Crystal; Space group; Case; Theory; Remark; Result
amorphous Hf2Si2O5N2; -; reaction Si-N + HBr → Si-Br + H-N of one molecule with one Si-N bond, at one 1.78 Å bond picked for a low transition state, with the attacked Si bonded to 2 O and 2 N, and the leaving N to 1 Si and 3 Hf at angles of 98°, 112° and 136° to the bond; PBE0-D3(BJ) on r²SCAN+rVV10 geometries; "a learned potential made the glass; the highest of 2 saddles; a higher saddle may lie on the way"; theoretical gap of the cell at Γ (at the transition state) 4.34 eV
bixbyite In2O3; Ia-3; Ga on In's site next to N on O's site, charge +2, spin 1/2, on the In site with 6 O at a mean 2.19 Å, about C1 symmetry, nucleus: In with 5 O at 2.16 to 2.18 Å and 1 N at 2.54 Å, 2.54 Å from the atom with the most spin; HSE; the isotropic part lacks core polarization; "principal ¹¹⁵In hyperfine value (smallest in size) -57.3 MHz; principal ¹¹⁵In hyperfine value (middle in size) -59.2 MHz; principal ¹¹⁵In hyperfine value (largest in size) -62.8 MHz"
the reaction CCHCO* → CHC* + CO* on Pt(111); -; -; r²SCAN+rVV10//rev-vdW-DF2; the same calculation in rev-vdW-DF2 missed its lab check; activation barrier from the adsorbed reactant 0.86 eV
low-cristobalite SiO2(101) with 4.9 NH2 per square nanometre; -; "etch step (*O)SiF3 + H2O(g) → *OH + SiF3(OH)(g) (H2O breaking the last Si-O back bond; once the site has reacted with 2 HF), 1.63 nm² cell"; HSE06-D3(BJ)//r²SCAN+rVV10; "not checked against measurements; a better way to the gas may need less; the surface is metastable, as it has a lower form"; desorption energy of the gaseous product 0.82 eV
a shorted capacitor of wurtzite Al0.67Sc0.33N (0001) between Ru(0001) electrodes; -; 8 cation planes thick, ordered alloy with zigzag chains of the rarer cation, hcp Ru strained to fit the film, abrupt single-domain model, with 1/3 N removed for each outermost cation at its top interface, polarized toward the top interface, planes counted from the interface that the polarization points away from; r²SCAN+rVV10; not checked against measurements; out-of-plane polar cation-anion offset in cation plane 7 0.48 Å
bare monoclinic HfO2(001); -; "C atom (in C2H6N; bonded to 3 H and N; one of 2 alike) of reacted SiH(NMe2)3 (split into C4H13N2Si (on Hf and O) and C2H6N (on Hf)), coverage 0.95 per nm²"; HSE06 ΔSCF on r²SCAN+rVV10 geometries; "its lab check passed, but had no case like this; the surface is metastable, as it has a lower form; other products may be lower"; core-level C 1s binding energy (from the vacuum level of the adsorbate-free surface, calibrated to one measured line) 290.64 eV
conversion of adsorbed CHCCHCHCCH2C and adsorbed oxygen into adsorbed CCH2CCHCHCC and adsorbed OH on Ir(100); -; -; harmonic transition-state theory on optB88-vdW//rev-vdW-DF2; the same calculation in rev-vdW-DF2 missed its lab check on barriers; "log10 of the forward rate constant in s⁻¹ (200 °C, per site at unit coverages) -1.0; log10 of the forward rate constant in s⁻¹ (300 °C, per site at unit coverages) 1.5; log10 of the forward rate constant in s⁻¹ (400 °C, per site at unit coverages) 3.3; log10 of the backward rate constant in s⁻¹ (300 °C, per site at unit coverages) 4.1"
O vacancy near the amorphous SiO2/β-Ga2O3(-201) interface; -; 5.1 Å into the amorphous SiO2 from interface 1, total charge 0, reaction: Si-Si + a free H atom → Si• + H-Si, or a bridge of H; LC-ωPBE; "one path at one site in one model; not checked against measurements"; "energy of the initial state relative to the neutral site alone and a free H atom 0.19 eV; energy of the transition state relative to the neutral site alone and a free H atom 0.26 eV; energy of the final state relative to the neutral site alone and a free H atom -1.09 eV"